Relaxed structures from a DFT study of the ligand transfer F* + Al(CH3)3 → CH3* + AlF(CH3)2, which hands CH3 to a top Al atom (originally bonded to 2 O and 2 F; already with 2 CH3 in place of as many F) on fluorinated α-Al2O3(0001), with 10.2 F per nm²

They can include metastable forms and reference structures, such as a clean host or a free molecule. Learned potentials proposed many of the starting structures, and made any amorphous part.

A slab (Al57C5F26H15O70), relaxed in r2SCAN+rVV10 with the first 42 atoms held:
173
Lattice="12.5758 0 0 -6.2879 10.891 0 0 0 27.5" pbc="T T F"
F 8.126 1.446 6.001
F 3.639 3.002 6.001
F -0.848 4.56 6
F 7.23 6.113 6.001
F 2.74 7.672 6
F -1.755 9.225 6
F 6.331 10.783 6
Al 0.031 0.167 7.603
Al 8.114 1.724 7.604
Al 3.624 3.28 7.603
Al -0.867 4.836 7.604
Al 7.217 6.391 7.604
Al 2.726 7.947 7.604
Al -1.766 9.503 7.603
F 8.436 0.029 8.319
F 3.944 1.584 8.319
F -0.547 3.14 8.318
F 7.538 4.697 8.318
F 3.046 6.253 8.318
F -1.445 7.808 8.318
F 6.639 9.364 8.318
O 11.106 0.622 8.385
O 1.325 1.072 8.357
O 6.614 2.178 8.385
O 9.409 2.628 8.357
O 2.123 3.734 8.385
O 4.918 4.184 8.357
O -2.368 5.29 8.385
O 0.427 5.74 8.357
O 5.716 6.846 8.385
O -4.065 7.295 8.357
O 1.225 8.402 8.385
O 4.02 8.852 8.357
O -3.267 9.957 8.384
O -0.472 10.407 8.357
Al 5.508 1.033 9.221
Al 1.017 2.589 9.221
Al 9.102 4.145 9.221
Al 4.61 5.701 9.221
Al 0.118 7.257 9.221
Al -4.372 8.813 9.221
Al 3.712 10.369 9.221
Al 2.662 0.472 9.547
Al 10.75 2.024 9.536
Al 1.771 5.136 9.542
Al -2.726 6.696 9.538
Al 5.36 8.253 9.54
Al 0.863 9.805 9.544
Al 6.245 3.576 9.55
O 4.287 0.114 10.472
O 6.812 0.525 10.489
O 9.609 0.901 10.465
O -0.207 1.675 10.453
O 2.329 2.087 10.489
O 5.114 2.456 10.486
O 7.878 3.218 10.472
O 10.402 3.636 10.487
O 0.632 4.016 10.464
O 3.396 4.779 10.475
O 5.918 5.195 10.49
O 8.715 5.564 10.465
O -1.102 6.329 10.467
O 1.424 6.749 10.486
O 4.224 7.126 10.464
O 6.986 7.887 10.464
O -3.065 8.299 10.486
O -0.275 8.676 10.468
O 2.492 9.444 10.467
O 5.015 9.864 10.483
O -4.762 10.232 10.461
Al 0.019 0.022 11.292
Al 8.098 1.558 11.286
Al 3.599 3.121 11.346
Al -0.879 4.671 11.28
Al 7.206 6.236 11.281
Al 2.713 7.789 11.29
Al -1.789 9.35 11.301
Al 5.354 1.025 11.849
Al 0.905 2.59 11.818
Al 8.969 4.137 11.808
Al 4.479 5.705 11.815
Al -0.015 7.252 11.812
Al -4.511 8.817 11.828
Al 3.587 10.357 11.815
O 8.352 0.135 12.643
O 11.148 0.509 12.621
O 1.09 0.95 12.606
O -0.625 3.251 12.636
O 2.19 3.625 12.635
O -2.325 5.172 12.632
O 0.203 5.595 12.644
O 2.969 6.37 12.644
O 5.764 6.748 12.63
O 8.29 7.145 12.648
O 1.27 8.288 12.621
O 6.546 9.472 12.627
O -3.211 9.838 12.615
O -0.696 10.249 12.648
O 3.877 1.694 12.714
O 6.645 2.069 12.654
O 9.179 2.484 12.656
O 4.707 4.058 12.663
O 7.467 4.805 12.651
O -1.523 7.903 12.661
O 3.798 8.708 12.653
Al 10.822 2.105 13.541
Al 2.693 0.557 13.641
Al 6.306 3.698 13.556
Al 1.84 5.227 13.557
Al -2.655 6.785 13.566
Al 5.449 8.368 13.596
Al 0.925 9.887 13.551
Al 12.492 0.002 13.891
Al 7.941 1.528 13.881
Al -0.993 4.664 13.864
Al 7.07 6.262 13.864
Al 2.582 7.781 13.879
Al -1.977 9.31 13.897
Al 3.547 3.104 14.005
F -4.813 10.465 14.635
O 6.872 0.373 14.741
O 2.315 2.001 14.74
O 10.484 3.513 14.727
O 6.001 5.109 14.73
O 1.457 6.651 14.721
O 5.063 9.764 14.733
F 9.51 1.013 14.809
O -0.461 1.518 14.75
O 7.654 3.053 14.768
F 0.535 4.124 14.805
O 3.137 4.69 14.752
F 8.643 5.621 14.813
O -1.334 6.151 14.772
F 4.142 7.24 14.821
O 6.781 7.747 14.79
O -3.03 8.14 14.767
F -0.367 8.773 14.825
O 2.268 9.287 14.757
O -2.213 10.81 14.785
Al 8.973 3.955 15.392
Al 0.822 2.419 15.508
Al 4.471 5.544 15.465
Al -0.043 7.083 15.488
Al 3.558 10.211 15.489
H 5.954 2.343 15.634
C 4.905 2.658 15.566
Al 5.434 0.426 15.773
Al -4.457 8.314 15.855
H 4.172 1.954 15.993
H 4.91 3.407 16.369
F -4.536 9.62 16.885
H 7.47 6.219 17
F 0.774 2.725 17.116
F 8.983 4.096 17.089
F 4.569 5.758 17.091
H -3.256 6.632 17.081
F -0.136 7.291 17.113
F 3.495 10.475 17.104
C 8.283 6.867 17.322
C -0.697 10.843 17.626
H -0.409 9.794 17.745
H 6.352 0.546 18.141
H 4.646 0.09 18.157
H 8.103 7.49 18.195
H 6.207 4.367 18.534
Al 8.641 5.185 18.615
H -1.437 5.731 18.853
C 6.983 4.454 19.3
C -2.225 5.343 19.503
H 7.136 3.462 19.734
H -1.883 4.377 19.886
H 6.556 5.078 20.091
H -2.283 6.017 20.363

A slab (Al57C5F26H15O70), relaxed in r2SCAN+rVV10 with the first 42 atoms held:
173
Lattice="12.5758 0 0 -6.2879 10.891 0 0 0 27.5" pbc="T T F"
F 8.126 1.446 6.001
F 3.639 3.002 6.001
F -0.848 4.56 6
F 7.23 6.113 6.001
F 2.74 7.672 6
F -1.755 9.225 6
F 6.331 10.783 6
Al 0.031 0.167 7.603
Al 8.114 1.724 7.604
Al 3.624 3.28 7.603
Al -0.867 4.836 7.604
Al 7.217 6.391 7.604
Al 2.726 7.947 7.604
Al -1.766 9.503 7.603
F 8.436 0.029 8.319
F 3.944 1.584 8.319
F -0.547 3.14 8.318
F 7.538 4.697 8.318
F 3.046 6.253 8.318
F -1.445 7.808 8.318
F 6.639 9.364 8.318
O 11.106 0.622 8.385
O 1.325 1.072 8.357
O 6.614 2.178 8.385
O 9.409 2.628 8.357
O 2.123 3.734 8.385
O 4.918 4.184 8.357
O -2.368 5.29 8.385
O 0.427 5.74 8.357
O 5.716 6.846 8.385
O -4.065 7.295 8.357
O 1.225 8.402 8.385
O 4.02 8.852 8.357
O -3.267 9.957 8.384
O -0.472 10.407 8.357
Al 5.508 1.033 9.221
Al 1.017 2.589 9.221
Al 9.102 4.145 9.221
Al 4.61 5.701 9.221
Al 0.118 7.257 9.221
Al -4.372 8.813 9.221
Al 3.712 10.369 9.221
Al 2.664 0.472 9.547
Al 10.75 2.024 9.537
Al 6.246 3.575 9.55
Al 1.769 5.136 9.542
Al -2.725 6.697 9.537
Al 5.359 8.254 9.538
Al 0.861 9.805 9.545
O 4.286 0.113 10.476
O 6.811 0.525 10.49
O 9.608 0.9 10.464
O -0.206 1.674 10.452
O 2.329 2.087 10.491
O 5.114 2.457 10.489
O 7.878 3.217 10.471
O 10.403 3.634 10.486
O 0.633 4.015 10.466
O 3.397 4.777 10.479
O 5.916 5.194 10.487
O 8.716 5.564 10.459
O -1.101 6.33 10.468
O 1.426 6.748 10.487
O 4.221 7.125 10.464
O 6.984 7.888 10.46
O -3.064 8.302 10.487
O -0.276 8.675 10.471
O 2.491 9.444 10.469
O 5.014 9.865 10.483
O -4.76 10.234 10.46
Al 0.021 0.023 11.29
Al 8.098 1.558 11.29
Al 3.6 3.119 11.347
Al -0.881 4.671 11.284
Al 7.209 6.235 11.27
Al 2.71 7.79 11.287
Al -1.788 9.349 11.311
Al 0.905 2.591 11.82
Al 8.971 4.134 11.809
Al 4.479 5.703 11.809
Al -0.023 7.251 11.815
Al -4.507 8.818 11.823
Al 3.586 10.363 11.816
Al 5.355 1.022 11.851
O 8.353 0.135 12.647
O 11.146 0.513 12.624
O 1.091 0.953 12.61
O 9.178 2.479 12.65
O -0.622 3.25 12.638
O 2.194 3.627 12.642
O 7.462 4.811 12.635
O -2.319 5.169 12.623
O 0.204 5.594 12.643
O 5.757 6.748 12.625
O 8.292 7.147 12.631
O 1.267 8.287 12.62
O 6.549 9.484 12.611
O -3.216 9.832 12.629
O -0.698 10.248 12.65
O 3.877 1.692 12.717
O 6.646 2.068 12.655
O 4.709 4.062 12.678
O 2.974 6.366 12.656
O -1.531 7.899 12.671
O 3.797 8.705 12.652
Al 10.816 2.114 13.547
Al 0.919 9.893 13.55
Al 6.326 3.697 13.553
Al 1.827 5.227 13.557
Al -2.661 6.764 13.579
Al 5.457 8.381 13.563
Al 2.693 0.55 13.65
Al 7.087 6.273 13.843
Al 12.491 0.01 13.889
Al 7.945 1.539 13.891
Al -1.001 4.656 13.871
Al 2.57 7.783 13.874
Al -1.992 9.29 13.916
Al 3.548 3.096 14.002
O 6.871 0.377 14.744
O 2.317 1.999 14.74
O 10.469 3.514 14.717
O 6.017 5.122 14.732
O 1.457 6.647 14.721
O 6.774 7.77 14.741
O 5.06 9.761 14.721
F -4.828 10.469 14.655
F 9.505 1.006 14.83
O -0.464 1.52 14.758
O 7.667 3.074 14.757
F 0.539 4.121 14.805
O 3.127 4.681 14.778
F 8.65 5.645 14.762
O -1.322 6.148 14.769
O -3.039 8.106 14.788
F -0.375 8.77 14.834
O 2.262 9.286 14.754
O -2.212 10.803 14.788
F 4.123 7.233 14.863
Al 4.477 5.547 15.389
Al 0.824 2.417 15.509
Al 8.98 3.976 15.464
Al -0.042 7.078 15.498
Al 3.557 10.206 15.481
H 5.955 2.345 15.612
C 4.907 2.664 15.558
Al 5.436 0.41 15.779
Al -4.471 8.27 15.865
H 4.175 1.956 15.981
H 4.923 3.401 16.369
H 7.287 6.022 16.784
F -4.301 9.574 16.889
F 0.825 2.722 17.118
F 8.942 4.247 17.081
F 4.671 5.83 17.074
F -0.049 7.303 17.121
F 3.543 10.372 17.111
C 7.486 6.942 17.327
H 6.665 7.652 17.475
C -0.699 10.856 17.639
H -0.38 9.818 17.771
H 6.709 3.538 17.957
H 8.194 6.869 18.149
H 4.629 0.074 18.151
H 6.32 0.593 18.156
Al 5.928 5.935 18.511
C 6.328 4.066 18.834
H 5.44 3.534 19.191
H 4.793 8.121 19.233
H 7.096 3.953 19.605
C 5.118 7.201 19.728
H 4.239 6.773 20.218
H 5.81 7.497 20.521

A slab (Al57C5F26H15O70), relaxed in r2SCAN+rVV10 with the first 42 atoms held:
173
Lattice="12.5758 0 0 -6.2879 10.891 0 0 0 27.5" pbc="T T F"
F 8.126 1.446 6.001
F 3.639 3.002 6.001
F -0.848 4.56 6
F 7.23 6.113 6.001
F 2.74 7.672 6
F -1.755 9.225 6
F 6.331 10.783 6
Al 0.031 0.167 7.603
Al 8.114 1.724 7.604
Al 3.624 3.28 7.603
Al -0.867 4.836 7.604
Al 7.217 6.391 7.604
Al 2.726 7.947 7.604
Al -1.766 9.503 7.603
F 8.436 0.029 8.319
F 3.944 1.584 8.319
F -0.547 3.14 8.318
F 7.538 4.697 8.318
F 3.046 6.253 8.318
F -1.445 7.808 8.318
F 6.639 9.364 8.318
O 11.106 0.622 8.385
O 1.325 1.072 8.357
O 6.614 2.178 8.385
O 9.409 2.628 8.357
O 2.123 3.734 8.385
O 4.918 4.184 8.357
O -2.368 5.29 8.385
O 0.427 5.74 8.357
O 5.716 6.846 8.385
O -4.065 7.295 8.357
O 1.225 8.402 8.385
O 4.02 8.852 8.357
O -3.267 9.957 8.384
O -0.472 10.407 8.357
Al 5.508 1.033 9.221
Al 1.017 2.589 9.221
Al 9.102 4.145 9.221
Al 4.61 5.701 9.221
Al 0.118 7.257 9.221
Al -4.372 8.813 9.221
Al 3.712 10.369 9.221
Al 2.666 0.474 9.542
Al 10.748 2.028 9.54
Al 1.765 5.134 9.546
Al -2.728 6.692 9.541
Al 5.359 8.249 9.536
Al 0.865 9.805 9.541
Al 6.25 3.581 9.551
O 4.29 0.115 10.47
O 6.815 0.528 10.494
O 9.611 0.898 10.467
O -0.203 1.666 10.468
O 2.327 2.079 10.499
O 5.116 2.456 10.486
O 7.881 3.216 10.472
O 10.407 3.63 10.488
O 0.628 4.008 10.471
O 3.395 4.774 10.478
O 5.916 5.197 10.486
O 8.714 5.564 10.46
O -1.101 6.333 10.464
O 1.423 6.745 10.482
O 4.222 7.126 10.463
O 6.979 7.899 10.452
O -3.064 8.311 10.475
O -0.271 8.678 10.465
O 2.492 9.444 10.467
O 5.013 9.863 10.489
O -4.763 10.24 10.462
Al 0.016 0.015 11.285
Al 8.104 1.566 11.291
Al 3.603 3.125 11.346
Al -0.889 4.675 11.303
Al 7.207 6.243 11.29
Al 2.708 7.781 11.28
Al -1.783 9.345 11.281
Al 5.372 1.037 11.835
Al 0.898 2.59 11.825
Al 8.968 4.143 11.829
Al 4.49 5.691 11.82
Al -0.031 7.242 11.82
Al -4.506 8.82 11.805
Al 3.58 10.362 11.809
O 11.142 0.511 12.637
O 2.189 3.61 12.642
O 7.458 4.808 12.629
O -2.308 5.169 12.613
O 0.201 5.589 12.644
O 2.967 6.362 12.636
O 5.767 6.741 12.622
O 8.279 7.184 12.6
O 1.267 8.285 12.615
O 6.554 9.482 12.639
O -3.225 9.863 12.616
O -0.697 10.257 12.642
O 8.355 0.129 12.654
O 1.096 0.929 12.653
O 3.892 1.699 12.705
O 6.65 2.073 12.663
O 9.179 2.472 12.657
O -0.621 3.243 12.661
O 4.714 4.048 12.674
O -1.541 7.907 12.651
O 3.795 8.712 12.656
Al 0.92 9.884 13.542
Al 2.738 0.578 13.593
Al 10.809 2.135 13.561
Al 6.354 3.714 13.594
Al 1.824 5.217 13.551
Al -2.705 6.767 13.61
Al 5.438 8.335 13.552
Al 12.471 0.006 13.872
Al 7.935 1.551 13.889
Al -1.057 4.67 13.907
Al 7.116 6.241 13.89
Al 2.571 7.749 13.863
Al -1.937 9.32 13.855
Al 3.565 3.111 14.006
F 8.676 5.808 14.63
O 6.879 0.366 14.747
O 2.317 1.97 14.733
O 5.986 5.12 14.725
O 1.457 6.637 14.714
O 6.757 7.762 14.75
O -3.022 8.216 14.737
O 5.082 9.743 14.737
F 9.514 0.939 14.827
O -0.462 1.493 14.782
O 7.689 3.051 14.806
O 10.448 3.507 14.761
F 0.526 4.125 14.811
O 3.126 4.681 14.75
O -1.317 6.191 14.768
F 4.138 7.243 14.807
F -0.357 8.79 14.8
O 2.246 9.249 14.763
F -4.848 10.346 14.802
O -2.223 10.814 14.77
Al 3.554 10.156 15.394
Al 0.827 2.445 15.478
Al 4.464 5.539 15.469
Al -0.03 7.096 15.493
Al -4.521 8.644 15.509
H 5.956 2.354 15.635
C 4.898 2.655 15.582
Al 5.426 0.448 15.754
Al 9.031 3.633 15.862
H 4.175 1.959 16.039
H 4.924 3.412 16.376
H 10.412 1.931 16.909
F 8.703 4.902 16.885
F 0.768 2.703 17.097
F 4.447 5.761 17.094
F 0.01 7.4 17.103
F -4.564 8.979 17.111
F 3.512 10.287 17.096
H 8.586 1.573 17.216
C 9.449 2.229 17.323
C -0.739 10.842 17.607
H -0.325 9.837 17.729
H -0.054 0.269 17.967
H -1.725 10.837 18.079
H 6.175 0.633 18.189
H 9.466 2.867 18.204
Al 10.045 0.551 18.583
C 11.954 0.47 18.88
H -0.212 1.392 19.297
H 1.649 10.271 19.448
H 5.905 10.553 19.577
C 8.639 0.117 19.845
H 8.048 0.987 20.145
H 2.773 10.582 20.759

A slab (Al56C3F25H9O70), relaxed in r2SCAN+rVV10 with the first 42 atoms held:
163
Lattice="12.5758 0 0 -6.2879 10.891 0 0 0 27.5" pbc="T T F"
F 8.126 1.446 6.001
F 3.639 3.002 6.001
F -0.848 4.56 6
F 7.23 6.113 6.001
F 2.74 7.672 6
F -1.755 9.225 6
F 6.331 10.783 6
Al 0.031 0.167 7.603
Al 8.114 1.724 7.604
Al 3.624 3.28 7.603
Al -0.867 4.836 7.604
Al 7.217 6.391 7.604
Al 2.726 7.947 7.604
Al -1.766 9.503 7.603
F 8.436 0.029 8.319
F 3.944 1.584 8.319
F -0.547 3.14 8.318
F 7.538 4.697 8.318
F 3.046 6.253 8.318
F -1.445 7.808 8.318
F 6.639 9.364 8.318
O 11.106 0.622 8.385
O 1.325 1.072 8.357
O 6.614 2.178 8.385
O 9.409 2.628 8.357
O 2.123 3.734 8.385
O 4.918 4.184 8.357
O -2.368 5.29 8.385
O 0.427 5.74 8.357
O 5.716 6.846 8.385
O -4.065 7.295 8.357
O 1.225 8.402 8.385
O 4.02 8.852 8.357
O -3.267 9.957 8.384
O -0.472 10.407 8.357
Al 5.508 1.033 9.221
Al 1.017 2.589 9.221
Al 9.102 4.145 9.221
Al 4.61 5.701 9.221
Al 0.118 7.257 9.221
Al -4.372 8.813 9.221
Al 3.712 10.369 9.221
Al 2.678 0.478 9.536
Al 10.746 2.03 9.546
Al 1.761 5.13 9.544
Al -2.728 6.69 9.544
Al 5.361 8.243 9.544
Al 0.861 9.809 9.538
Al 6.246 3.581 9.553
O -0.264 8.675 10.449
O 4.293 0.116 10.455
O 6.843 0.526 10.506
O 9.596 0.901 10.485
O -0.222 1.638 10.492
O 2.323 2.078 10.497
O 5.118 2.454 10.486
O 7.869 3.227 10.475
O 10.401 3.627 10.481
O 0.62 3.995 10.465
O 3.388 4.792 10.465
O 5.911 5.209 10.48
O 8.709 5.564 10.468
O -1.102 6.32 10.458
O 1.417 6.732 10.476
O 4.211 7.155 10.49
O 6.983 7.897 10.462
O -3.07 8.31 10.477
O 2.503 9.44 10.469
O 5.019 9.884 10.503
O -4.737 10.231 10.453
Al 8.082 1.612 11.343
Al 3.6 3.136 11.338
Al -0.894 4.661 11.294
Al 7.199 6.232 11.296
Al 2.665 7.768 11.308
Al -1.771 9.347 11.273
Al -6.202 10.878 11.283
Al 3.58 10.376 11.701
Al 5.365 1.032 11.844
Al 0.891 2.58 11.842
Al 8.939 4.142 11.846
Al 4.483 5.713 11.826
Al -0.029 7.234 11.817
Al -4.476 8.803 11.823
O 1.068 0.918 12.648
O 2.179 3.619 12.633
O 4.691 4.073 12.625
O -2.324 5.167 12.626
O 0.198 5.581 12.64
O 5.771 6.771 12.619
O 8.297 7.144 12.634
O -1.565 7.896 12.571
O 1.302 8.26 12.575
O 6.58 9.485 12.632
O -3.216 9.864 12.64
O -0.7 10.263 12.598
O 3.888 1.69 12.706
O 6.666 2.021 12.678
O 9.171 2.48 12.653
O -0.64 3.238 12.651
O 7.432 4.798 12.667
O 2.97 6.39 12.657
O 8.437 0.051 12.801
O 11.002 0.456 12.799
O 3.818 8.831 12.76
Al 10.781 2.164 13.608
Al 1.815 5.217 13.58
Al -2.638 6.777 13.565
Al 5.496 8.341 13.613
Al 0.855 9.821 13.601
Al 2.824 0.554 13.692
Al 6.228 3.683 13.695
Al -1.905 9.305 13.849
Al 12.53 0.031 13.911
Al -1.012 4.68 13.895
Al 7.104 6.238 13.873
Al 2.526 7.71 13.946
Al 7.837 1.515 14.02
Al 3.545 3.128 13.972
Al 3.561 10.253 14.276
F -0.306 8.708 14.471
O 2.317 1.968 14.719
O 3.125 4.686 14.746
O 5.98 5.195 14.737
O -3.004 8.161 14.705
O 6.84 0.274 14.834
O -0.439 1.537 14.764
O 7.679 3.094 14.785
O 10.454 3.55 14.752
F 0.539 4.11 14.801
F 8.648 5.68 14.811
O -1.327 6.191 14.759
O 1.412 6.616 14.756
F 4.145 7.236 14.805
O 6.821 7.76 14.759
O 2.251 9.239 14.769
O 5.15 9.754 14.754
F -4.804 10.35 14.826
F 9.495 1.03 14.871
O -2.169 10.725 14.875
H 5.792 2.001 15.31
C 5.017 2.747 15.307
Al 0.846 2.439 15.528
Al 8.96 4.007 15.53
Al 4.45 5.531 15.511
Al -4.464 8.653 15.513
H 4.182 2.197 15.745
Al -0.025 6.835 15.784
H 5.31 3.415 16.12
Al -0.761 10.794 16.12
H -1.3 8.279 16.459
H 0.565 8.67 16.519
C -0.463 8.868 16.874
F 0.867 2.597 17.149
F 8.92 4.233 17.145
F 4.433 5.763 17.127
F 0.118 5.887 17.122
F -4.387 8.906 17.123
C 5.485 1.015 17.725
H 6.211 1.832 17.726
H 4.507 1.471 17.911
H -0.477 8.734 17.953
H 5.704 0.396 18.599

A slab (Al57C5F26H15O70), relaxed in r2SCAN+rVV10 with the first 42 atoms held:
173
Lattice="12.5758 0 0 -6.2879 10.891 0 0 0 27.5" pbc="T T F"
F 8.126 1.446 6.001
F 3.639 3.002 6.001
F -0.848 4.56 6
F 7.23 6.113 6.001
F 2.74 7.672 6
F -1.755 9.225 6
F 6.331 10.783 6
Al 0.031 0.167 7.603
Al 8.114 1.724 7.604
Al 3.624 3.28 7.603
Al -0.867 4.836 7.604
Al 7.217 6.391 7.604
Al 2.726 7.947 7.604
Al -1.766 9.503 7.603
F 8.436 0.029 8.319
F 3.944 1.584 8.319
F -0.547 3.14 8.318
F 7.538 4.697 8.318
F 3.046 6.253 8.318
F -1.445 7.808 8.318
F 6.639 9.364 8.318
O 11.106 0.622 8.385
O 1.325 1.072 8.357
O 6.614 2.178 8.385
O 9.409 2.628 8.357
O 2.123 3.734 8.385
O 4.918 4.184 8.357
O -2.368 5.29 8.385
O 0.427 5.74 8.357
O 5.716 6.846 8.385
O -4.065 7.295 8.357
O 1.225 8.402 8.385
O 4.02 8.852 8.357
O -3.267 9.957 8.384
O -0.472 10.407 8.357
Al 5.508 1.033 9.221
Al 1.017 2.589 9.221
Al 9.102 4.145 9.221
Al 4.61 5.701 9.221
Al 0.118 7.257 9.221
Al -4.372 8.813 9.221
Al 3.712 10.369 9.221
Al 2.663 0.473 9.544
Al 10.748 2.024 9.542
Al 6.248 3.577 9.549
Al 1.768 5.135 9.545
Al -2.726 6.694 9.538
Al 5.357 8.251 9.539
Al 0.866 9.806 9.541
O 4.288 0.112 10.467
O 6.814 0.528 10.492
O 9.61 0.901 10.469
O -0.204 1.667 10.467
O 2.325 2.079 10.497
O 5.116 2.457 10.48
O 7.879 3.219 10.473
O 10.404 3.634 10.488
O 0.628 4.01 10.467
O 3.394 4.777 10.474
O 5.917 5.195 10.485
O 8.714 5.566 10.462
O -1.101 6.33 10.466
O 1.423 6.748 10.486
O 4.22 7.126 10.462
O 6.983 7.891 10.462
O -3.067 8.303 10.481
O -0.271 8.677 10.461
O 2.491 9.447 10.466
O 5.016 9.863 10.488
O -4.765 10.234 10.463
Al 0.015 0.014 11.295
Al 8.101 1.564 11.301
Al 3.601 3.123 11.343
Al -0.882 4.671 11.29
Al 7.203 6.235 11.281
Al 2.71 7.79 11.29
Al -1.781 9.347 11.28
Al 5.374 1.031 11.836
Al 0.898 2.584 11.831
Al 8.966 4.137 11.815
Al 4.477 5.702 11.815
Al -0.013 7.248 11.812
Al -4.512 8.815 11.813
Al 3.578 10.367 11.819
O 11.146 0.516 12.634
O 1.096 0.919 12.645
O 2.187 3.618 12.634
O 7.461 4.813 12.644
O -2.323 5.174 12.625
O 0.202 5.589 12.643
O 2.966 6.371 12.639
O 5.76 6.75 12.617
O 8.286 7.155 12.635
O -1.527 7.908 12.639
O 1.269 8.292 12.617
O 3.794 8.713 12.646
O 6.554 9.476 12.65
O -3.225 9.849 12.611
O -0.695 10.251 12.639
O 8.35 0.142 12.652
O 3.893 1.703 12.686
O 6.649 2.073 12.658
O 9.178 2.486 12.658
O -0.628 3.245 12.657
O 4.706 4.056 12.66
Al 2.744 0.577 13.579
Al 10.802 2.121 13.578
Al 6.308 3.705 13.567
Al 1.838 5.225 13.555
Al -2.662 6.785 13.56
Al 5.415 8.359 13.575
Al 0.931 9.893 13.562
Al 12.459 0.011 13.893
Al 7.934 1.545 13.908
Al -1.007 4.669 13.882
Al 7.067 6.255 13.863
Al 2.572 7.775 13.882
Al -1.932 9.323 13.858
Al 3.555 3.101 14.009
O 2.313 1.961 14.694
O 10.447 3.539 14.739
O 3.129 4.68 14.746
O 5.98 5.12 14.72
O 1.45 6.644 14.712
O -3.03 8.182 14.714
O 5.054 9.762 14.735
O 6.856 0.376 14.75
F 9.513 1.01 14.819
O -0.446 1.521 14.778
O 7.662 3.089 14.762
F 0.52 4.118 14.831
F 8.636 5.692 14.78
O -1.335 6.179 14.757
F 4.14 7.239 14.807
O 6.759 7.756 14.755
F -0.364 8.774 14.803
O 2.266 9.286 14.753
F -4.856 10.339 14.819
O -2.23 10.815 14.75
Al 0.857 2.428 15.518
Al 8.948 4.02 15.461
Al 4.457 5.534 15.484
Al -0.039 7.083 15.505
Al -4.518 8.655 15.503
Al 3.548 10.201 15.511
C 4.895 2.645 15.572
H 5.944 2.332 15.66
Al 5.415 0.398 15.801
H 4.159 1.949 16.011
H 4.901 3.399 16.37
H 7.696 1.605 17.148
H 10.786 2.158 17.139
F 1.114 2.677 17.11
F 8.852 4.49 17.067
F 4.484 5.74 17.105
F -0.057 7.302 17.12
F -4.49 8.875 17.119
F 3.495 10.415 17.127
C -0.953 10.5 17.548
H -1.67 9.673 17.554
H 0.012 10.105 17.872
H 6.553 2.643 18.043
C 7.507 2.109 18.106
C 10.778 2.609 18.14
H -1.035 3.392 18.154
H 5.01 0.321 18.309
Al 9.006 3.275 18.66
H 7.367 1.302 18.831
H 11.14 1.818 18.805
H 7.81 5.075 20.041
C 8.75 4.523 20.133
H -3.021 5.26 20.198
H 8.715 4.014 21.102
